Relaxed structures from a DFT study of interstitial Cl near the interface of amorphous SiO2 on amorphous InGaZnO4

They can include metastable forms and reference structures, such as a clean host or a free molecule. Learned potentials proposed many of the starting structures, and made any amorphous part.

A periodic cell (ClGa20In20O150Si35Zn20, charge -1), relaxed in r2SCAN:
246
Lattice="11 0 0 0 11 0 0 0 26.3236" pbc="T T T"
O 6.807 4.675 0.125
Si 9.163 9.732 0.143
Cl 0.217 0.546 0.154
O 8.438 0.216 0.306
O 7.742 8.923 0.277
Zn 9.296 1.944 0.432
O 1.43 7.648 0.466
O 6.686 2.068 0.623
O 4.581 3.785 0.563
Ga 6.587 0.255 0.699
O 2.074 2.826 0.72
Zn 0.317 5.933 0.67
In 5.128 5.825 0.93
O 9.376 6.195 0.996
O 3.239 10.945 1.222
O 10.011 9.096 1.36
O 6.039 7.581 1.544
O 9.223 3.198 1.903
In 8.19 7.564 1.909
In 1.8 1.131 2.048
Zn 2.974 3.885 2.103
Ga 0.791 8.632 2.056
O 1.012 4.866 2.233
O 6.231 10.728 2.407
Ga 10.699 3.671 2.849
O 4.211 5.321 2.77
O 2.611 8.351 2.813
Zn 5.098 9.083 2.75
Zn 7.854 2.472 2.993
O 0.909 10.335 3.058
O 6.028 2.864 3.219
O 10.916 7.449 3.214
O 0.522 2.13 3.37
O 3.202 2.288 3.377
O 8.038 8.516 3.728
Ga 5.587 4.534 3.829
Zn 3.58 6.962 3.787
Zn 7.637 10.383 3.805
O 7.07 5.612 3.882
O 8.657 1.008 3.994
In 5.135 1.149 3.981
Zn 0.762 5.911 4.008
O 4.084 10.393 4.027
Ga 2.39 9.769 4.066
O 5.117 7.983 4.417
O 10.322 4.511 4.504
In 10.684 0.65 4.608
In 9.843 8.145 4.829
O 2.373 6.099 5.014
Ga 2.597 2.139 5.148
Zn 6.8 7.324 5.052
O 6.452 10.959 5.287
O 1.722 0.544 5.387
In 8.402 4.872 5.388
O 4.779 4.6 5.486
O 7.249 3.184 5.687
O 2.307 8.973 5.699
O 10.051 9.972 5.673
Zn 5.058 9.454 5.792
O 4.296 1.863 5.895
O 8.542 6.88 5.925
O 1.879 3.509 6.211
O 0.103 7.027 6.155
In 7.94 1.247 6.281
O 10.085 1.864 6.278
Zn 10.89 3.645 6.33
Ga 3.153 4.937 6.321
Ga 1.825 7.464 6.568
Ga 5.653 3.505 6.764
O 6.215 8.005 7.006
In 2.024 10.457 7.23
O 9.462 4.752 7.326
O 2.917 6.315 7.505
Ga 9.919 6.635 7.545
O 4.25 10.131 7.462
O 6.144 1.826 7.619
Zn 9.934 9.933 7.62
Ga 4.532 0.949 7.652
O 6.563 4.924 7.744
O 8.024 10.689 7.795
O 3.997 3.877 7.91
Ga 7.464 8.919 7.963
O 2.768 1.229 8.224
Zn 10.388 1.676 8.306
O 9.183 8.206 8.263
O 1.611 8.616 8.255
Zn 5.707 6.626 8.397
O 0.313 10.994 8.388
O 8.546 2.241 8.466
Ga 2.424 2.998 8.483
Ga 7.955 4.008 8.618
O 0.592 3.266 8.73
O 0.284 6.214 8.836
Ga 6.956 1.327 9.306
In 2.268 6.928 9.444
O 4.349 7.583 9.503
Ga 10.763 4.673 9.644
O 5.081 0.631 9.654
O 6.814 8.97 9.7
In 4.741 9.565 9.695
Zn 4.892 4.07 9.843
O 6.647 3.2 9.914
Zn 0.927 9.606 9.935
O 8.931 4.885 9.952
O 3.172 3.004 10.269
O 6.254 6.018 10.475
O 3.459 5.532 10.61
O 2.851 10.086 10.738
O 10.334 10.293 10.821
O 7.7 0.635 10.861
In 8.383 9.573 10.909
In 3.187 1.084 10.96
O 1.385 7.988 11.124
Ga 7.917 5.812 11.245
O 0.535 4.939 11.316
Ga 4.761 6.694 11.338
O 9.76 2.485 11.401
Zn 2.361 4.221 11.541
O 8.956 7.271 11.679
Ga 10.582 0.869 11.779
In 7.711 2.619 11.752
O 1.283 1.566 11.935
O 4.745 8.451 12.064
In 0.141 6.877 12.35
O 5.696 2.493 12.363
Zn 10.537 3.814 12.582
O 7.63 4.592 12.6
In 2.688 8.912 12.72
O 7.581 9.44 12.84
O 3.597 1.084 13.062
O 4.571 5.679 13.101
O 9.931 0.037 13.373
O 2.186 6.835 13.407
Si 5.101 1.511 13.543
O 2.45 4.135 13.476
Ga 5.754 9.173 13.514
O 5.929 0.109 13.632
O 10.228 5.478 13.634
Zn 8.512 7.873 13.568
Zn 7.909 0.196 13.663
O 10.41 8.373 13.698
O 1.372 10.153 13.767
In 5.971 4.18 13.898
Si 3.113 5.591 13.905
In 1.882 1.995 13.97
O 8.207 2.08 13.995
O 10.849 2.68 14.121
Si 10.831 9.877 14.127
O 6.627 7.741 14.426
O 4.071 9.223 14.5
O 5.099 2.497 14.8
Si 9.455 2.539 14.946
Si 9.752 5.435 15.175
O 8.649 6.63 15.405
O 9.074 4.014 15.52
O 6.353 5.27 15.541
O 3.409 5.629 15.5
Si 6.993 6.703 15.63
O 10.351 10.032 15.69
O 2.073 1.994 15.963
O 0.035 5.667 16.115
Si 4.052 9.708 16.059
O 9.729 1.561 16.201
O 5.353 10.648 16.249
O 7.88 10.798 16.413
O 2.729 10.504 16.512
Si 9.485 0.023 16.621
Si 3.58 5.12 17.028
Si 2.45 0.992 17.136
O 4.401 3.756 17.108
O 6.664 7.359 17.07
O 4.26 8.477 17.068
Si 6.504 0.218 17.2
O 6.305 1.81 17.408
O 2.078 4.924 17.638
Si 0.573 5.516 17.617
Si 5.263 7.51 17.875
O 3.768 1.418 18.003
Si 4.946 2.525 17.968
O 4.414 6.144 17.979
O 1.257 0.904 18.233
O 0.588 7.021 18.229
O 9.88 10.793 18.162
O 10.552 4.596 18.486
O 6.498 10.538 18.668
Si 10.888 0.717 19.04
O 10.098 2.107 19.292
O 5.726 8.118 19.317
O 5.324 3.051 19.465
O 2.597 8.265 19.491
Si 1.223 7.418 19.646
Si 10.312 3.629 19.76
Si 5.886 9.656 19.863
O 4.365 10.074 20.272
O 1.579 6.059 20.431
O 0.176 0.005 20.454
O 0.199 8.348 20.488
O 3.094 3.826 20.59
O 0.61 3.643 20.703
Si 4.694 3.813 20.729
O 9.059 4.129 20.685
O 5.123 5.378 20.809
Si 3.328 8.948 20.775
Si 1.8 4.619 21.109
O 6.763 9.864 21.195
Si 0.579 9.705 21.308
O 4.054 7.771 21.626
O 2.169 9.666 21.645
Si 4.987 6.5 21.968
O 5.092 3.063 22.102
O 6.503 6.96 22.228
Si 8.821 3.978 22.284
O 7.659 2.906 22.58
O 1.884 4.913 22.693
O 10.808 9.727 22.705
Si 6.758 10.336 22.767
O 6.093 0.809 22.966
O 10.226 3.594 22.971
O 8.415 5.368 23.049
O 8.873 7.954 22.955
Si 6.196 2.413 23.081
Si 7.734 6.849 23.235
O 8.334 10.532 23.155
O 4.344 5.789 23.293
Si 9.437 9.397 23.453
O 6.087 9.219 23.683
Si 2.866 5.407 23.872
Si 10.667 3.626 24.53
O 2.255 6.789 24.51
O 5.905 2.932 24.594
O 0.955 2.667 24.654
O 7.313 6.809 24.805
O 3.005 4.135 24.881
O 9.791 9.378 25.023
O 3.204 1.273 25.22
O 10.84 5.119 25.196
O 9.279 3.17 25.295
O 2.875 9.461 25.35
Si 2.38 2.709 25.456
In 5.991 8.43 25.569
In 8.631 5.241 25.677
Si 2.642 7.861 25.69
O 5.224 10.508 25.967
Si 3.58 10.838 25.99
O 4.167 7.34 26.076
Si 5.958 3.284 26.187

A periodic cell (ClGa20In20O150Si35Zn20, net moment 1 μB), relaxed in r2SCAN:
246
Lattice="11 0 0 0 11 0 0 0 26.3236" pbc="T T T"
Cl 0.276 0.486 0.113
O 6.819 4.646 0.148
Si 9.154 9.725 0.146
O 8.473 0.227 0.318
O 7.692 8.979 0.295
Zn 9.398 1.916 0.389
O 1.442 7.667 0.483
O 4.591 3.754 0.573
Ga 6.613 0.211 0.697
O 6.689 2.04 0.694
O 2.07 2.828 0.723
Zn 0.303 5.942 0.679
In 5.114 5.804 0.894
O 9.357 6.202 1.016
O 3.299 10.954 1.233
O 9.987 9.08 1.372
O 6.005 7.558 1.532
O 9.253 3.183 1.85
In 8.121 7.566 1.88
In 1.818 1.127 2.023
Ga 0.805 8.664 2.012
Zn 2.982 3.877 2.097
O 1.01 4.858 2.23
O 6.177 10.694 2.4
Zn 4.896 9.109 2.647
Zn 7.834 2.421 2.842
Ga 10.698 3.654 2.833
O 4.202 5.323 2.761
O 2.793 8.419 2.78
O 0.947 10.318 3.011
O 6.046 2.887 3.232
O 0.052 7.482 3.231
O 0.528 2.112 3.351
O 3.213 2.269 3.37
O 8.036 8.501 3.728
Ga 5.558 4.537 3.835
Zn 3.591 6.955 3.793
Zn 7.602 10.368 3.778
O 8.638 0.993 3.929
O 7.016 5.663 3.928
In 5.144 1.165 3.962
Zn 0.779 5.871 3.992
Ga 2.38 9.787 4.089
O 4.089 10.402 4.115
O 5.157 8.006 4.41
O 10.308 4.502 4.486
In 10.658 0.658 4.583
In 9.868 8.128 4.784
O 2.375 6.106 5.013
Ga 2.595 2.118 5.141
Zn 6.805 7.342 5.053
O 6.457 10.978 5.273
O 1.716 0.514 5.356
In 8.396 4.85 5.376
O 4.762 4.608 5.492
O 10.142 9.938 5.626
O 7.225 3.196 5.711
O 2.309 8.941 5.692
Zn 5.049 9.512 5.768
O 4.297 1.864 5.887
O 8.497 6.889 5.858
O 1.862 3.498 6.18
O 0.065 6.989 6.151
In 7.92 1.26 6.278
O 10.061 1.859 6.262
Zn 10.88 3.634 6.342
Ga 3.133 4.923 6.325
Ga 1.797 7.443 6.561
Ga 5.63 3.509 6.773
O 6.25 8 6.932
In 2.015 10.435 7.222
O 9.439 4.774 7.3
O 2.876 6.293 7.507
O 4.258 10.121 7.464
Ga 4.512 0.945 7.649
O 6.125 1.819 7.631
Ga 9.965 6.608 7.605
Zn 9.97 9.898 7.567
O 6.546 4.94 7.748
O 8.094 10.652 7.69
O 3.972 3.861 7.905
Ga 7.494 8.925 7.927
O 2.745 1.219 8.184
O 9.192 8.175 8.233
O 1.572 8.598 8.241
Zn 10.341 1.645 8.308
Zn 5.73 6.623 8.439
O 0.305 10.985 8.376
O 8.513 2.251 8.461
Ga 2.395 2.979 8.481
Ga 7.939 4.024 8.624
O 0.558 3.249 8.7
O 0.305 6.171 8.862
Ga 6.885 1.396 9.346
In 2.279 6.93 9.448
O 4.356 7.592 9.47
O 6.821 9.004 9.647
O 5.04 0.65 9.669
Ga 10.766 4.634 9.681
In 4.739 9.573 9.731
Zn 4.85 4.066 9.846
O 6.622 3.241 9.93
O 8.934 4.9 9.94
Zn 0.91 9.608 9.941
O 3.133 2.998 10.26
O 6.284 6.081 10.479
O 3.49 5.527 10.606
O 2.833 10.09 10.735
O 7.674 0.658 10.842
O 10.321 10.32 10.813
In 8.367 9.606 10.911
In 3.165 1.088 10.991
O 1.384 7.987 11.116
O 0.544 4.932 11.334
Ga 7.933 5.824 11.255
O 9.758 2.501 11.401
Ga 4.778 6.691 11.364
Zn 2.372 4.229 11.553
O 8.971 7.285 11.677
Ga 10.577 0.882 11.8
In 7.713 2.619 11.789
O 1.275 1.582 11.957
O 4.748 8.471 12.04
O 5.69 2.499 12.364
In 0.142 6.885 12.361
Zn 10.54 3.82 12.606
O 7.628 4.6 12.6
In 2.684 8.918 12.73
O 7.579 9.456 12.838
O 3.593 1.091 13.077
O 4.576 5.693 13.104
O 9.918 0.04 13.379
O 2.192 6.84 13.402
Si 5.1 1.519 13.55
O 2.46 4.14 13.481
Ga 5.751 9.182 13.514
O 5.929 0.117 13.632
O 10.229 5.489 13.642
Zn 8.514 7.886 13.567
Zn 7.906 0.187 13.748
O 10.413 8.383 13.704
O 1.366 10.168 13.759
In 5.975 4.188 13.914
Si 3.117 5.598 13.914
In 1.881 2.004 13.998
O 8.206 2.09 14.006
O 10.844 2.682 14.133
Si 10.829 9.888 14.135
O 6.623 7.746 14.41
O 4.066 9.225 14.49
O 5.102 2.506 14.804
Si 9.451 2.554 14.963
Si 9.751 5.453 15.186
O 8.646 6.65 15.4
O 9.07 4.032 15.524
O 6.355 5.284 15.547
O 3.415 5.629 15.504
Si 6.99 6.721 15.628
O 10.355 10.049 15.696
O 2.059 2.006 15.988
O 0.032 5.686 16.126
Si 4.045 9.712 16.055
O 9.725 1.576 16.215
O 5.351 10.647 16.237
O 7.876 10.816 16.38
O 2.725 10.514 16.497
Si 9.482 0.035 16.628
Si 3.579 5.118 17.036
O 4.402 3.754 17.121
O 6.654 7.383 17.061
O 4.247 8.48 17.061
Si 6.501 0.22 17.191
Si 2.44 0.99 17.151
O 6.295 1.809 17.414
O 2.075 4.918 17.636
Si 0.572 5.517 17.629
Si 5.254 7.518 17.872
O 3.76 1.415 18.014
Si 4.94 2.522 17.985
O 4.413 6.148 17.977
O 1.247 0.879 18.245
O 9.855 10.799 18.17
O 0.6 7.016 18.253
O 10.546 4.594 18.487
O 6.511 10.525 18.649
Si 10.876 0.707 19.055
O 10.102 2.105 19.309
O 5.719 8.119 19.314
O 5.318 3.043 19.484
O 2.609 8.281 19.498
Si 1.251 7.411 19.663
Si 10.31 3.631 19.765
Si 5.896 9.656 19.854
O 4.383 10.089 20.275
O 1.643 6.051 20.432
O 0.223 8.321 20.524
O 0.153 10.981 20.465
O 3.096 3.78 20.65
O 0.609 3.658 20.704
O 9.057 4.129 20.697
Si 4.699 3.805 20.755
O 5.093 5.381 20.812
Si 3.34 8.968 20.779
Si 1.81 4.612 21.124
O 6.787 9.857 21.179
Si 0.586 9.693 21.325
O 4.066 7.792 21.634
O 2.179 9.686 21.651
Si 4.979 6.506 21.968
O 5.136 3.085 22.133
O 6.504 6.933 22.237
Si 8.834 3.969 22.295
O 7.698 2.875 22.609
O 1.869 4.917 22.712
O 10.82 9.707 22.728
Si 6.768 10.323 22.75
O 6.103 0.794 22.955
O 10.253 3.615 22.97
O 8.877 7.928 22.957
Si 6.227 2.394 23.097
O 8.407 5.343 23.086
Si 7.734 6.831 23.244
O 8.339 10.509 23.166
O 4.33 5.81 23.303
Si 9.44 9.37 23.456
O 6.08 9.204 23.655
Si 2.855 5.425 23.878
Si 10.688 3.639 24.526
O 2.232 6.806 24.517
O 5.945 2.876 24.629
O 0.971 2.676 24.66
O 7.317 6.809 24.823
O 3.009 4.163 24.905
O 9.771 9.335 25.036
O 3.222 1.289 25.233
O 10.843 5.126 25.216
O 9.301 3.162 25.284
O 2.879 9.478 25.363
Si 2.395 2.726 25.458
In 5.979 8.423 25.531
In 8.635 5.224 25.684
Si 2.642 7.876 25.685
O 5.243 10.509 25.944
Si 3.606 10.851 25.986
O 4.162 7.34 26.062
Si 5.979 3.247 26.215

A periodic cell (ClGa20In20O150Si35Zn20, net moment 1 μB), relaxed in r2SCAN:
246
Lattice="11 0 0 0 11 0 0 0 26.3236" pbc="T T T"
Si 9.257 9.893 0.1
Cl 0.712 10.997 0.131
O 7.612 9.834 0.223
O 9.488 0.472 0.355
O 6.853 1.906 0.426
O 1.504 7.589 0.521
Zn 8.87 2.251 0.621
O 4.749 3.707 0.569
Zn 0.45 5.832 0.604
Ga 6.374 0.162 0.695
O 2.221 2.672 0.785
In 5.366 5.76 0.845
O 9.539 6.007 0.981
O 6.653 7.363 1.056
O 3.274 10.732 1.124
O 9.901 8.942 1.246
In 8.53 7.435 1.988
Ga 0.756 8.635 2.03
Zn 2.926 3.99 2.102
In 2.021 1.059 2.221
O 9.07 3.226 2.232
O 1.025 4.815 2.254
O 5.949 10.813 2.426
O 4.274 5.439 2.649
Zn 4.355 9.55 2.601
Ga 10.704 3.636 2.911
O 2.552 8.48 2.89
O 0.706 10.284 3.102
O 5.992 2.884 3.159
O 10.816 7.43 3.169
O 0.492 2.037 3.328
Zn 7.839 2.506 3.495
O 3.152 2.578 3.491
Zn 3.629 7.049 3.736
O 8.065 8.535 3.694
O 3.459 10.963 3.67
Ga 5.529 4.552 3.769
Zn 7.311 10.287 3.797
O 7 5.668 3.902
In 5.038 1.262 4.039
Zn 0.724 5.925 4.037
O 8.518 0.806 4.174
O 5.063 8.303 4.203
Ga 2.116 9.855 4.245
In 10.593 0.642 4.632
O 10.316 4.518 4.551
O 2.406 6.154 4.936
Zn 6.726 7.428 4.887
In 9.834 8.194 4.857
Ga 2.525 2.19 5.203
O 6.169 10.93 5.276
O 4.754 4.615 5.444
In 8.34 4.945 5.42
O 1.636 0.597 5.485
O 7.251 3.145 5.567
O 10.537 9.856 5.746
O 2.575 9.006 5.766
O 8.513 6.955 5.906
Zn 4.968 9.359 5.921
O 4.235 1.924 5.955
O 0.139 6.991 6.109
In 7.871 1.213 6.334
O 10.031 1.864 6.296
O 1.842 3.569 6.287
Ga 3.135 4.993 6.277
Zn 10.835 3.642 6.37
Ga 1.834 7.524 6.558
Ga 5.593 3.504 6.732
O 6.156 7.96 6.922
O 9.413 4.769 7.31
In 1.973 10.492 7.304
O 2.96 6.377 7.462
Ga 9.964 6.614 7.536
O 8.138 10.493 7.466
O 6.118 1.83 7.617
O 6.574 4.912 7.642
Zn 10.008 9.838 7.635
O 4.221 10.156 7.561
Ga 4.485 0.974 7.69
O 3.986 3.919 7.905
Ga 7.478 8.821 7.876
O 2.723 1.272 8.241
O 1.521 8.615 8.215
Zn 10.316 1.655 8.338
Zn 5.63 6.6 8.345
O 9.186 8.13 8.284
Ga 2.368 3.051 8.44
O 0.276 0.001 8.478
O 8.463 2.222 8.464
Ga 7.929 4.026 8.609
O 0.523 3.251 8.73
O 0.327 6.154 8.794
Ga 6.809 1.466 9.405
In 2.257 6.954 9.421
O 4.33 7.618 9.476
O 6.817 9.076 9.595
O 5.016 0.705 9.688
Ga 10.745 4.664 9.668
In 4.738 9.6 9.737
Zn 4.814 4.104 9.846
O 6.596 3.298 9.927
O 8.914 4.9 9.934
Zn 0.883 9.633 9.993
O 3.099 3.046 10.242
O 6.257 6.091 10.422
O 3.452 5.561 10.592
O 2.816 10.112 10.722
O 7.649 0.692 10.849
In 3.103 1.124 10.944
In 8.331 9.629 10.899
O 10.284 10.32 10.87
O 1.362 8 11.101
Ga 7.9 5.84 11.224
O 0.51 4.968 11.326
Ga 4.759 6.727 11.312
O 9.744 2.518 11.416
Zn 2.338 4.263 11.538
O 8.943 7.292 11.668
Ga 10.548 0.895 11.826
In 7.715 2.651 11.813
O 1.245 1.601 11.955
O 4.747 8.502 12.014
O 5.686 2.516 12.344
In 0.118 6.905 12.357
Zn 10.544 3.837 12.612
O 7.596 4.636 12.59
In 2.678 8.934 12.71
O 7.566 9.479 12.834
O 3.576 1.104 13.029
O 4.554 5.719 13.072
O 9.904 0.064 13.418
O 2.172 6.866 13.39
Si 5.077 1.531 13.516
O 2.438 4.165 13.465
Zn 8.497 7.896 13.549
Ga 5.744 9.195 13.499
O 5.91 0.134 13.626
O 10.237 5.499 13.658
O 10.392 8.399 13.701
O 1.356 10.175 13.736
Zn 7.889 0.203 13.763
In 5.932 4.209 13.888
Si 3.101 5.623 13.891
In 1.882 2.021 13.985
O 8.196 2.108 14.019
O 10.84 2.691 14.138
Si 10.825 9.897 14.138
O 6.612 7.737 14.374
O 4.062 9.209 14.473
O 5.053 2.521 14.768
Si 9.45 2.561 14.974
Si 9.748 5.464 15.198
O 8.634 6.655 15.393
O 9.078 4.038 15.543
O 6.346 5.282 15.527
O 3.41 5.644 15.48
Si 6.979 6.72 15.599
O 10.394 10.049 15.711
O 2.051 2.001 15.974
Si 4.045 9.686 16.039
O 9.72 1.572 16.222
O 0.011 5.713 16.159
O 5.376 10.585 16.222
O 7.9 10.783 16.376
O 2.736 10.511 16.466
Si 9.503 0.027 16.634
Si 3.581 5.108 17.003
O 6.636 7.397 17.022
Si 2.452 0.982 17.127
O 4.395 3.738 17.057
O 4.21 8.453 17.054
Si 6.515 0.187 17.169
O 6.306 1.781 17.343
O 2.083 4.913 17.615
Si 0.583 5.517 17.645
Si 5.242 7.499 17.846
Si 4.959 2.511 17.912
O 3.782 1.402 17.975
O 4.427 6.116 17.956
O 1.275 0.856 18.234
O 9.877 10.784 18.178
O 0.627 7.005 18.295
O 10.587 4.573 18.518
O 6.511 10.518 18.64
Si 10.914 0.679 19.058
O 10.139 2.075 19.314
O 5.725 8.088 19.287
O 5.365 3.056 19.394
O 2.666 8.209 19.558
Si 1.277 7.384 19.71
Si 10.355 3.594 19.783
Si 5.928 9.615 19.835
O 4.431 10.035 20.317
O 3.116 3.775 20.521
O 1.615 6.019 20.492
O 0.222 10.964 20.47
O 0.271 8.322 20.565
O 0.638 3.603 20.744
Si 4.715 3.78 20.668
O 9.104 4.083 20.717
O 5.118 5.347 20.807
Si 3.401 8.906 20.831
Si 1.852 4.561 21.118
O 6.857 9.774 21.137
Si 0.659 9.693 21.355
O 4.12 7.732 21.704
O 2.249 9.656 21.685
O 5.11 2.996 22.021
Si 5.037 6.434 21.998
O 6.571 6.857 22.221
Si 8.88 3.922 22.311
O 7.664 2.916 22.611
O 1.992 4.805 22.709
Si 6.852 10.288 22.692
O 6.14 0.74 22.843
O 8.966 7.965 22.771
O 10.916 9.737 22.775
Si 6.201 2.339 23.003
O 10.249 3.455 23.024
O 8.555 5.358 23.056
Si 7.865 6.854 23.146
O 8.425 10.548 23.056
O 4.434 5.691 23.337
Si 9.485 9.383 23.39
O 6.246 9.161 23.647
Si 2.962 5.259 23.909
O 5.828 2.772 24.522
Si 10.704 3.533 24.581
O 2.388 6.604 24.64
O 7.554 6.914 24.744
O 0.93 2.516 24.798
O 3.053 3.967 24.9
O 9.648 9.256 24.994
O 10.976 5.053 25.138
O 3.188 1.148 25.166
O 2.877 9.309 25.226
O 9.31 3.205 25.377
Si 2.402 2.573 25.496
In 8.744 5.316 25.562
In 6.201 8.434 25.558
Si 2.74 7.751 25.746
O 5.168 10.437 25.822
Si 3.541 10.69 25.852
Si 6.04 3.187 26.07
O 6.942 4.543 26.221
O 4.274 7.378 26.241

A periodic cell (ClGa20In20O150Si35Zn20, charge +1), relaxed in r2SCAN:
246
Lattice="11 0 0 0 11 0 0 0 26.3236" pbc="T T T"
O 9.489 0.459 0.048
O 6.827 4.646 -0.002
Cl 0.258 0.121 0.299
O 6.704 1.971 0.401
O 1.483 7.581 0.51
Zn 8.742 2.237 0.572
O 4.616 3.791 0.558
Ga 6.181 0.242 0.672
Zn 0.296 5.875 0.72
O 2.226 2.571 0.767
In 5.244 5.862 0.85
O 2.26 10.602 0.798
O 9.375 6.068 1.055
O 6.343 7.627 1.17
O 9.33 9.098 1.295
Zn 2.999 3.947 2.039
In 8.275 7.466 2.014
Ga 1.233 8.55 2.127
O 9.13 3.111 2.198
O 1.053 4.749 2.212
In 2.1 1.079 2.297
O 6.189 10.753 2.421
O 4.358 5.4 2.696
Zn 4.868 9.282 2.743
O 2.972 8.418 2.85
Ga 10.755 3.554 2.893
O 6.09 2.831 3.149
O 0.118 7.417 3.106
O 0.938 10.16 3.13
O 0.529 1.96 3.342
O 3.692 10.915 3.311
Zn 7.941 2.451 3.543
O 3.216 2.567 3.491
Ga 5.654 4.51 3.763
O 8.163 8.476 3.818
Zn 7.534 10.274 3.85
O 7.122 5.641 3.901
Zn 3.818 6.955 3.873
In 5.172 1.198 4.048
Zn 0.85 5.829 4.045
Ga 2.441 9.883 4.208
O 8.675 0.786 4.251
O 5.263 8.181 4.35
O 10.418 4.447 4.531
In 10.753 0.566 4.694
In 10.04 8.129 4.769
O 2.525 6.079 4.959
Zn 6.921 7.357 5.057
Ga 2.676 2.205 5.239
O 6.275 10.857 5.268
O 1.893 0.523 5.385
O 4.878 4.563 5.443
In 8.469 4.885 5.421
O 7.383 3.085 5.556
O 2.785 8.967 5.718
O 10.695 9.778 5.747
O 4.381 1.882 5.938
O 8.724 6.887 5.902
Zn 5.149 9.307 6.031
O 0.297 6.936 6.063
O 10.215 1.795 6.347
O 1.955 3.547 6.309
Ga 3.28 4.959 6.33
In 8.031 1.192 6.399
Zn 10.953 3.595 6.408
Ga 1.987 7.495 6.523
Ga 5.72 3.466 6.742
O 6.321 7.909 7.007
O 9.537 4.712 7.309
In 2.109 10.445 7.284
O 3.143 6.388 7.46
Ga 10.089 6.578 7.487
O 8.29 10.442 7.467
O 6.234 1.791 7.63
O 6.696 4.876 7.625
Zn 10.159 9.754 7.633
O 4.335 10.133 7.605
Ga 4.593 0.953 7.731
O 4.093 3.883 7.908
Ga 7.625 8.798 7.963
O 1.617 8.575 8.139
O 2.813 1.265 8.17
O 9.323 8.072 8.3
Zn 10.436 1.604 8.401
Zn 5.71 6.583 8.403
O 8.573 2.189 8.478
Ga 2.459 3.029 8.463
O 0.414 10.95 8.466
Ga 8.035 4.001 8.621
O 0.458 6.099 8.739
O 0.615 3.22 8.762
Ga 6.895 1.456 9.442
In 2.332 6.961 9.409
O 4.394 7.639 9.515
O 6.919 9.089 9.648
O 5.087 0.713 9.71
Ga 10.825 4.659 9.665
In 4.833 9.606 9.82
O 6.688 3.29 9.93
Zn 4.9 4.098 9.883
O 8.991 4.934 9.92
Zn 0.959 9.671 10.016
O 3.18 3.035 10.252
O 6.288 6.07 10.417
O 3.509 5.553 10.584
O 2.877 10.133 10.751
O 10.341 10.38 10.843
O 7.706 0.696 10.902
In 3.163 1.137 11.01
In 8.413 9.634 10.983
O 1.399 8.019 11.071
Ga 7.949 5.85 11.213
O 0.564 4.991 11.328
Ga 4.795 6.733 11.332
O 9.778 2.559 11.412
Zn 2.387 4.268 11.535
O 8.96 7.322 11.668
Ga 10.585 0.941 11.831
In 7.748 2.664 11.852
O 1.286 1.643 11.967
O 4.79 8.518 12.035
O 5.698 2.533 12.346
In 0.149 6.931 12.344
Zn 10.581 3.87 12.615
O 7.613 4.664 12.588
In 2.701 8.952 12.734
O 7.596 9.48 12.891
O 3.598 1.13 13.085
O 4.572 5.743 13.085
O 9.919 0.086 13.393
O 2.189 6.886 13.374
Si 5.109 1.558 13.541
O 2.46 4.185 13.466
Ga 5.757 9.215 13.543
O 5.929 0.153 13.632
O 10.228 5.533 13.638
Zn 8.511 7.882 13.585
O 10.41 8.419 13.675
O 1.363 10.196 13.744
Zn 7.906 0.216 13.783
In 5.961 4.243 13.906
Si 3.113 5.646 13.897
In 1.894 2.055 14.011
O 8.207 2.123 14.013
O 10.848 2.715 14.139
Si 10.827 9.917 14.129
O 6.596 7.755 14.413
O 4.053 9.24 14.49
O 5.108 2.552 14.789
Si 9.457 2.58 14.973
Si 9.741 5.484 15.181
O 8.628 6.677 15.392
O 9.07 4.059 15.524
O 3.392 5.679 15.489
O 6.346 5.303 15.56
Si 6.971 6.744 15.636
O 10.337 10.055 15.687
O 2.033 2.027 15.998
O 0.01 5.723 16.132
Si 4.016 9.72 16.059
O 9.709 1.58 16.213
O 5.333 10.641 16.227
O 7.856 10.815 16.401
O 2.699 10.531 16.499
Si 9.466 0.037 16.627
Si 3.547 5.144 17.016
O 4.338 3.76 17.061
O 6.631 7.415 17.064
O 4.205 8.487 17.07
Si 6.469 0.223 17.193
Si 2.415 1.007 17.157
O 6.271 1.817 17.374
O 2.048 4.978 17.636
Si 0.532 5.539 17.637
Si 4.915 2.545 17.925
Si 5.224 7.524 17.869
O 3.746 1.427 18.005
O 4.408 6.141 17.966
O 9.854 10.783 18.164
O 1.224 0.911 18.257
O 0.505 7.023 18.294
O 10.529 4.576 18.483
O 6.422 10.545 18.662
Si 10.845 0.718 19.05
O 10.016 2.093 19.279
O 5.668 8.114 19.323
O 5.315 3.107 19.403
O 2.527 8.214 19.565
Si 10.266 3.607 19.75
Si 1.129 7.406 19.718
Si 5.814 9.653 19.855
O 4.296 10.04 20.305
O 0.126 0.021 20.476
O 3.041 3.871 20.457
O 1.427 6.04 20.523
Si 4.635 3.845 20.649
O 0.125 8.365 20.552
O 0.563 3.56 20.695
O 9.046 4.146 20.708
O 5.066 5.402 20.807
Si 3.259 8.924 20.831
Si 1.736 4.565 21.076
O 6.7 9.856 21.186
Si 0.522 9.73 21.346
O 3.956 7.742 21.711
O 2.108 9.673 21.692
O 4.988 3.065 22.021
Si 4.893 6.465 22.006
Si 8.779 3.975 22.293
O 6.394 6.949 22.307
O 7.568 2.953 22.553
O 1.86 4.728 22.678
O 8.813 7.962 22.748
O 10.737 9.782 22.75
Si 6.647 10.356 22.739
O 6.014 0.84 22.91
Si 6.098 2.439 22.996
O 10.146 3.538 23.037
O 8.384 5.378 23.083
Si 7.714 6.873 23.177
O 8.218 10.507 23.168
O 4.282 5.676 23.316
Si 9.332 9.367 23.381
O 5.858 9.315 23.664
Si 2.825 5.192 23.867
O 5.762 2.946 24.51
Si 10.533 3.585 24.61
O 2.191 6.514 24.597
O 7.405 6.99 24.785
O 0.721 2.541 24.894
O 2.92 3.898 24.857
O 2.943 1.084 25.036
O 2.713 9.222 25.022
O 9.543 9.158 24.981
O 10.803 5.089 25.219
O 9.107 3.254 25.351
Si 2.244 2.532 25.464
In 5.952 8.506 25.51
In 8.629 5.388 25.597
Si 2.614 7.692 25.618
Si 3.154 10.627 25.754
Si 5.926 3.291 26.075
O 4.159 7.331 26.068
O 7.338 10.09 26.125
O 4.717 10.421 26.213
Si 8.949 9.873 26.297
